{"formula": "Fr₃TeS", "sg": "P6̄", "xc": "r2SCAN+rVV10", "electron effective mass m* [m0]": 0.26}